Calculated properties

Within PBEsol, Cd2La3YO8 (Amm2) (on the lattice of Mg2La3YO8) is found to have a ⟨dNN⟩ of 2.045 Å and a ⟨d⟩ from the Cd site to its 6 NNs of 2.130 Å. AgPSe₂ (R3̄m) was studied in MACE-MPA-0 (machine-learned potential), where its heat of formation equals 0.05 eV per atom.